| Compound | Symmetry | Theory | States at the Fermi level [per eV per atom] |
|---|---|---|---|
| Cu₂NiTi₃S₈ | R3̄m | r²SCAN | 0.075 |